carbon on the hafnium site near the interface of a-HfO2 on a-SiO2, interface 2, depth 0.1 Å into a-SiO2, 7 oxygen neighbors / r2SCAN meta-GGA (remark: one site in one model; includes a wider rearrangement of the stack; involves a charge at which the stack's own anions bond to each other; not converged with the cell's size; its depth differs with its charge; the same calculation in HSE06 missed its lab check) / (+2/0) charge transition level above the a-HfO2 VBM: 0.22 eV